Computed values

[B2GP-PLYP-D3(BJ)//ωB97X-D3(BJ)] gas-phase electron-impact dissociative ionization SiH2(OH) + e⁻ → H⁺ + SiH(OH) + 2e⁻ (remark: not checked against measurements): thermodynamic threshold energy at 0 K = 15.95 eV
[PBE0-D3(BJ)//ωB97X-D3(BJ)] gas-phase dissociation ZnMe(OEt) → ZnMe + OEt (remark: not checked against measurements; a structure keeps a stray imaginary mode): BDE at 0 K = 3.49 eV
[transition-state theory on HSE06-D3(BJ)//r2SCAN+rVV10 with a ωB97M-V cluster correction] Si(100)-(2×1), with one Cl on each dimer atom, etch step (*Si)SiCl3 + Cl(g) → *Si• + SiCl4(g) (Cl• breaking the last Si-Si back bond; once the site has reacted with 2 Cl2), 1.18 nm² cell (remark: r2SCAN+rVV10 missed its lab check on barriers; includes the strain of a crowded layer; semilocal DFT tends to lower or remove radicals' barriers): common logarithm of the elementary-step rate constant in s⁻¹ at 25 °C, referenced to the adsorbed state = 1.8, common logarithm of the elementary-step rate constant in s⁻¹ at 250 °C, referenced to the adsorbed state = 6.4
[ωB97M-V//ωB97X-D3(BJ)] gas-phase reaction HfCpCl3 + cyclo[OSiH2OSiH2OSiH2] → Hf(OSiH2OSiH2OSiH2Cl)CpCl2, second reactant: a molecular model of a siloxane ring of three Si; surface modeled: silica (remark: not checked against measurements): 298 K reaction enthalpy = -20.9 kJ mol⁻¹, Gibbs free energy of the products relative to the reactants at 100 °C and 1 bar = 42.6 kJ mol⁻¹, Gibbs free energy of the products relative to the reactants at 200 °C and 1 bar = 61.1 kJ mol⁻¹, Gibbs free energy of the products relative to the reactants at 300 °C and 1 bar = 79.5 kJ mol⁻¹, Gibbs free energy of the products relative to the reactants at 400 °C and 1 bar = 98.0 kJ mol⁻¹
[LAK on r2SCAN geometries] amorphous Ga2O3, Ga atom (bonded to 5 O; 3.95 Å from the defect) at interstitial H (charge +1; as a hydroxyl; nearest metals Ga at 2.4 Å, Ga at 2.4 Å, Ga at 2.7 Å, Ga at 2.7 Å and Ga at 2.7 Å) (remark: such values missed their lab check; a learned potential made the glass): gallium-71 quadrupolar coupling C_Q = 11.8 MHz
[PBEsol] a (110) superlattice of perovskite SrTiO3 and BaTiO3, 3 and 1 cation planes in turn, stress-free (remark: not checked against measurements): ΔE_f w.r.t. 0.75 SrTiO3 + 0.25 BaTiO3 (both perovskite) = 16.9 meV per formula unit
[r2SCAN+rVV10] one K atom on free-standing pristine monolayer 1H-MoSe2, at the transition state for passing through: atom-to-midplane distance of the sheet = 0.01 Å, atoms-in-molecules (AIM) charge on K = 0.60 e, site-projected moment of K (Hirshfeld scheme) = 0.04 μ_B, total spin moment M_tot = 1 μ_B, distance of closest approach between K and Mo atoms = 2.35 Å, distance of closest approach between K and Se atoms = 2.70 Å
[rev-vdW-DF2] Ru(cyclo[CCHCHCHCHCH])(chd) adsorbed on Al-terminated RuAl(100), chd: 1,3-cyclohexadiene: Bader charge on the adsorbate (net) = -1.98 e, ΔΦ_ads at an area of 1.61 nm² per adsorbate = 0.00 eV, highest unscaled harmonic adsorbate frequency ω_max = 3089 cm-1
[rev-vdW-DF2] an antiparallel bilayer of SnS2 on GaS sliding from AbbA BaC to AbbA CbA stacking, sites lettered from the bottom, anions in capitals, strained to a common lattice (remark: not checked against measurements): in-plane lattice parameter a = 3.635 Å, change in the electrostatic potential offset (upper vacuum plateau minus lower) = 11.0 mV, switchable vertical polarization in 2D (half the absolute difference in areal dipole density between the two states) = 0.049 pC/m
[ωB97M-V//ωB97X-D3(BJ)] gaseous SiF(OEt), name: ethoxofluorosilicon: energy of the relaxed cation relative to the cation at the neutral geometry = -0.67 eV
[transition-state theory on r2SCAN+rVV10] TiN (100), bare, reaction thiophene → C4H3S* + H* (by C-H scission, on the surface's metal atoms), cell footprint 1.16 nm², gas pressure set to 10 Pa (remark: this method missed its lab check on sticking probabilities): activation energy for reaction out of the adsorbed state from the Arrhenius equation at 250 °C = 1.72 eV, log10 of the pre-exponential factor for the reaction from the adsorbed state in s⁻¹ at 250 °C = 14.7, decadic logarithm of the rate coefficient in s⁻¹ for reaction out of the adsorbed state at 250 °C = -1.8, log10 of the backward rate constant (s⁻¹) at 250 °C = 5.2, log10 of the reaction probability per surface collision at 250 °C = -8.0
[B2GP-PLYP-D3(BJ)//ωB97X-D3(BJ)] gas-phase dissociative electron attachment e⁻ + NEt3 → CH3CHN(CH2CH3)2⁻ + H, parent molecule: triethylamine (remark: not checked against measurements): thermodynamic threshold energy at 0 K = 4.04 eV